DFT results

Q: What does r²SCAN give for K4ZnO2S [Cmmm]?
A: The net spin moment is 0.00 Bohr magnetons per atom.

Q: What does r²SCAN give for DyNiSb [No. 216] (remark: 4f moments left out)?
A: The net spin moment is 0.00 Bohr magnetons per atom.

Task: estimate the r2SCAN+rVV10 result for Ba2ZnCl6 [No. 189].
Answer: net spin moment 0.00 Bohr magnetons per atom

Task: estimate the r2SCAN with independent particles and HSE06's gap, at 589 nm result for Na12Ti2SiS12 [P-421c] (gap: HSE06, wavelength: 589, thickness: 500).
Answer: real part of the refractive index at 589 nm (provided the direct gap exceeds the photon energy) 2.13 and Δn at 589 nm (for hν < direct Eg) 0.052

Q: What does HSE give for ZnS [No. 156]?
A: The theoretical direct gap Eg^dir is 3.40 eV.
Measurements on ZnS (zincblende, F-43m) find a band gap of 3.68 eV (300 K).

Q: What does HSE give for TlBa2BiS4 [Cm]?
A: The theoretical band gap Eg is 1.80 eV.

Q: What does a calculation of effective masses (r2SCAN on HSE06's structure, without spin-orbit coupling) give for Y2WO6 [P2/c]?
A: The abs(Ev↑ − Ev↓) is 0.00 eV.

Task: estimate the GGA-PBE result for Mg3Ni2AuH3 [No. 47].
Answer: crystal density 6.37 g/cm^3, ΔE vs. competing phases 30 meV per atom, atomization energy per atom 2.94 eV per atom and density of states at the Fermi energy 0.24 per eV per atom

Q: What does a learned potential, Reuss's bound at 300 K, on a structure that the potential relaxed and DFT didn't give for InMo3Te3 [No. 176]?
A: The Reuss-averaged bulk modulus BR at 300 K (ML potential) is 33.4 GPa.

Task: estimate the an optimally tuned hybrid (PBE-based, with a spin-orbit correction) result for sillenite Bi12TiO20.
Answer: theoretical band gap indirectness (E_dir − Eg) from the optimally tuned hybrid 0.28 eV

Q: What does r²SCAN give for LiGaAl [No. 65]?
A: The crystal density is 3.65 g/cm^3, the atomization energy per atom is 2.85 eV per atom and the density of states at the Fermi energy is 0.258 per eV per atom.

Q: What does HSE give for KAgMgTe2 [I-4m2]?
A: The theoretical direct gap Eg^dir is 2.37 eV.

Task: estimate the r2SCAN+D4 result for GeCl3 [No. 148].
Answer: ε(0) 3.5

Q: What does r²SCAN give for HfTlPb [No. 129]?
A: The E_f is 0.06 eV per atom.

Q: What does r²SCAN give for Ba4Pb3O10 [No. 64] (remark: without LO-TO splitting)?
A: The highest optical phonon frequency at Γ is 625 1/cm.

Task: estimate the r²SCAN result for RbTaOCl4 [No. 13].
Answer: ε∞ 3.37